r2SCAN gives an O atom (bonded to 1 In, 1 Ga and 2 Zn; 3.11 Å from the defect) at interstitial H (charge -1; as H on metal; nearest metals Zn at 1.6 Å, Ga at 1.8 Å, In at 3.0 Å, Zn at 3.5 Å and In at 3.5 Å) in In-Ga-Zn oxide (amorphous, 2:1:2 metal atomic ratio) (remark: such values missed their lab check; a learned potential made the glass; usually not the lowest form at this charge; includes a lasting rearrangement of the glass) an oxygen-17 quadrupolar coupling C_Q of -1.65 MHz and a quadrupolar asymmetry of 0.36. LAK on r²SCAN geometries predicts that an O atom (bonded to 5 In; to 4 In without the defect; 3.41 Å from the defect) at interstitial H (charge +1; as a hydroxyl; nearest metals In at 2.5 Å, In at 2.6 Å, In at 2.7 Å, In at 2.7 Å and In at 2.7 Å) in amorphous In2O3 (remark: such values missed their lab check; a learned potential made the glass) has an oxygen-17 quadrupolar coupling C_Q of 2.36 MHz. HSE06 on r²SCAN geometries predicts that an O atom (neighbours Zn at 1.95 Å (which has 4 O), Ga at 1.96 Å (5 O), Zn at 2.05 Å (5 O), In at 2.13 Å (5 O); 2.54 Å from the defect) at interstitial H (charge -1; as H on metal; nearest metals Zn at 1.7 Å, In at 1.8 Å, Ga at 2.9 Å, Zn at 3.0 Å and In at 3.2 Å) in amorphous InGaZnO4 (remark: such values missed their lab check; a learned potential made the glass; usually not the lowest form at this charge; includes a lasting rearrangement of the glass) has an oxygen-17 quadrupolar coupling C_Q of 2.10 MHz and a quadrupolar asymmetry of 0.51. LAK on r²SCAN geometries gives an O atom (bonded to 2 In and 1 Zn; to 3 In and 1 Zn without the defect; 2.41 Å from the defect) at an O vacancy (charge +2; the missing O was bonded to 3 In and 1 Zn; nearest metals Zn at 1.9 Å, In at 2.3 Å, In at 2.4 Å, In at 2.6 Å and In at 3.4 Å) in In-Ga-Zn oxide (amorphous, 3:1:2 metal atomic ratio) (remark: such values missed their lab check; a learned potential made the glass; includes a lasting rearrangement of the glass) an oxygen-17 quadrupolar coupling C_Q of 3.50 MHz. r2SCAN gives an O atom (bonded to 2 In, 1 Ga and 1 Zn; 3.96 Å from the defect) at interstitial H (charge -1; as a hydroxyl; nearest metals Zn at 2.4 Å, Zn at 2.5 Å, In at 2.6 Å, In at 2.8 Å and In at 3.0 Å) in In-Ga-Zn oxide (amorphous, 2:1:1 metal atomic ratio) (remark: such values missed their lab check; a learned potential made the glass; metals trap two of the electrons, and in HSE06 such forms are almost never as stable as charge +1) an oxygen-17 quadrupolar coupling C_Q of 1.58 MHz and a quadrupolar asymmetry of 0.34. r²SCAN with semicore states predicts that an O atom (bonded to 2 In and 2 Zn at 1.98 to 2.22 Å) in In-Ga-Zn oxide (amorphous, 4:2:3 metal atomic ratio) (defect-free, quenched sample 4) (remark: such values missed their lab check; a learned potential made the glass) has an oxygen-17 quadrupolar coupling C_Q of -2.86 MHz. r2SCAN predicts that an O atom (bonded to 3 Ga; 3.49 Å from the defect) at an O vacancy (charge +2; the missing O was bonded to 3 Ga; nearest metals Ga at 2.5 Å, Ga at 2.6 Å, Ga at 2.8 Å, Zn at 3.5 Å and Ga at 3.6 Å) in amorphous In-Ga-Zn oxide (In:Ga:Zn = 1:2:1) (remark: such values missed their lab check; a learned potential made the glass; includes a lasting rearrangement of the glass) has an oxygen-17 quadrupolar coupling C_Q of 5.65 MHz and a quadrupolar asymmetry of 0.11. r2SCAN predicts that an O atom (bonded to 1 Ga and 2 Zn; 3.29 Å from the defect) at an O vacancy holding two H (charge +2; as one H on metal and a hydroxyl; the missing O was bonded to 4 Zn; nearest metals Zn at 2.1 Å, Zn at 2.2 Å, Zn at 2.3 Å, Zn at 2.8 Å and Zn at 3.7 Å) in amorphous Ga-Zn oxide (Ga:Zn = 1:5) (remark: such values missed their lab check; a learned potential made the glass) has an oxygen-17 quadrupolar coupling C_Q of 5.85 MHz and a quadrupolar asymmetry of 0.40. LAK on r²SCAN geometries predicts that an O atom (bonded to 4 Zn at 1.97 to 2.02 Å) in In-Zn-O in the amorphous phase (In:Zn at. ratio 1:3) (defect-free, quenched sample 3) (remark: such values missed their lab check; a learned potential made the glass) has an oxygen-17 quadrupolar coupling C_Q of -2.14 MHz. r2SCAN predicts that an O atom (bonded to 3 In; to 4 In without the defect; 3.57 Å from the defect) at interstitial H (charge -1; as a hydroxyl; nearest metals In at 2.4 Å, In at 2.5 Å, In at 2.6 Å, Ga at 2.9 Å and In at 2.9 Å) in In-Ga-O in the amorphous phase (In:Ga at. ratio 3:1) (remark: such values missed their lab check; a learned potential made the glass; it may ionize in a larger cell; metals trap two of the electrons, and in HSE06 such forms are almost never as stable as charge +1) has an oxygen-17 quadrupolar coupling C_Q of 5.18 MHz and a quadrupolar asymmetry of 0.37. LAK on r²SCAN geometries gives an O atom (bonded to 1 In and 3 Zn at 1.97 to 2.17 Å) in In-Zn-O in the amorphous phase (In:Zn at. ratio 1:5) (defect-free, quenched sample 1) (remark: such values missed their lab check; a learned potential made the glass) an oxygen-17 quadrupolar coupling C_Q of -1.64 MHz. LAK on r²SCAN geometries predicts that an O atom (bonded to 1 In and 2 Ga; 3.73 Å from the defect) at interstitial H (charge -1; as a hydroxyl; nearest metals In at 2.6 Å, Ga at 2.7 Å, In at 2.8 Å, In at 2.9 Å and In at 2.9 Å) in In-Ga-Zn oxide (amorphous, 2:2:1 metal atomic ratio) (remark: such values missed their lab check; a learned potential made the glass; the structure isn't a minimum in HSE06; metals trap two of the electrons, and in HSE06 such forms are almost never as stable as charge +1; includes a lasting rearrangement of the glass) has an oxygen-17 quadrupolar coupling C_Q of -2.63 MHz.